Simulation summary

Within WC, TaMoCo3Cu (R3m) is found to have a density of states within about 0.2 eV of the Fermi level of 1.634 states/eV per atom, a spin polarisation near the Fermi level of -31.94 % and a largest spin moment on one atom of 1.062 μB.

hexagonal diamond Si was studied in mBJ, where its median energy of the optical transitions equals 4.497 eV.

Within PET-OMat-S (machine-learned potential), Co2PdNi2 (C2/m) is found to have a lowest optical phonon at the zone centre (negative if imaginary) of 126.4 cm⁻¹.

Within rSCAN, KNbO3 (Pm-3m) (+3% uniaxial strain along [001], other dimensions held) is found to have a median energy of the optical transitions of 5.307 eV.

Ca2HfO4 (I4/mmm) (at p = 15 GPa) was studied in HSE06+BSE, where its refractive index at 589 nm with excitons equals 2.088.

Mn2Pd3Ni (C2/m) was studied in PBEsol, where its density of states within about 0.2 eV of the Fermi level equals 0.726 states/eV per atom, its spin polarisation near the Fermi level equals -15.46 % and its largest spin moment on one atom equals 3.727 μB.

Mn4NiC2As (P-6m2) was studied in HISS, where its magnetic moment equals 1.96 μB per atom.

PbZn2O3 (Immm) (at p = 2.5 GPa) was studied in r2SCAN, where its volume equals 12.4 Å³ per atom.